NiAs-type AsTi, under an applied pressure of 8 GPa
functional: LDA
mean atomic volume: 15.8 Å³ per atom

BiS6SbY2 (No. 6)
functional: PET-OMAD-S (machine-learned potential)
mean atomic volume: 22.8 Å³ per atom

AgZn2Zr (No. 216)
functional: PBEsol
θD^el: 248.3 K

Mg2PdPt (No. 123)
functional: HSEsol
calculated electronic band gap: 0.00 eV